First-principles data

Crystal & Symmetry & Functional & Isotropic aggregate VS [km/s] & Debye temperature ΘD from the average sound velocity [K] \\
\hline
Ti9In2GaN3 & P-3m1 & SevenNet-0 (machine-learned potential) & 3.177 & 434.4 \\